| Compound | Case | Functional | Remark | Result |
|---|---|---|---|---|
| α-cristobalite SiO2(101) with 4.9 single silanols per nm² | reaction Y-O-H* + SiH(NMe2)3 → Y-O-SiH(NMe2)2* + HNMe2 (next cycle's ligand exchange; following O-H* + YCp3 → O-Y(C5H5)2* + CpH and then O-Y(C5H5)2* + H2O → O-Y(C5H5)(OH)* + CpH and then O-Y(C5H5)(OH)* + H2O → O-Y(OH)2* + CpH; the grafted Y is bonded to three O and one OH of the surface), 1.63 nm² cell | HSE06-D3(BJ)//r2SCAN+rVV10 | a surface group had already gained or lost an atom, unlike in the equation; the reference surface relaxed to a lower form; the starting fragment isn't quite the equation's | slab LUMO energy relative to vacuum after the reaction step (any gaseous product removed) -1.58 eV |
| dimerized silicon (100)-(2×1) with one Si–H bond per dimer atom | reaction Si-H* + AlMeCl2 → Si-AlCl2* + CH4 (ligand exchange on a hydrogen-ended surface), 1.18 nm² cell | r2SCAN+rVV10 | its k-points omit Γ, so the gap may be too wide | slab LUMO energy relative to vacuum after the reaction step (any gaseous product removed) -3.90 eV |
| otherwise uncovered AlN(11-20) | reaction NH3(g) + C2H5* → NH2* + C2H6(g) (exchange with a surface group; the molecule's H atom bonds to the surface group's C atom, and the rest of the molecule stays on the surface) at a surface Al atom, a neighbouring N bears H, 1.07 nm² cell | r2SCAN+rVV10 | its k-points omit Γ, so the gap may be too wide | slab LUMO energy relative to vacuum after the reaction step (any gaseous product removed) -2.07 eV |
| 4H-SiC(0001) surface with each topmost Si atom terminated by one H atom | etch step (*C)3Si• + BCl3(g) → (*C)3SiCl + BCl2(g) (the dangling bond taking Cl from BCl3), 0.98 nm² cell | HSE06-D3(BJ)//r2SCAN+rVV10 | on the hexagonally stacked one of this polytype's two terraces | lowest unoccupied energy level of the slab relative to vacuum after the reaction step and removal of any gaseous product -3.25 eV |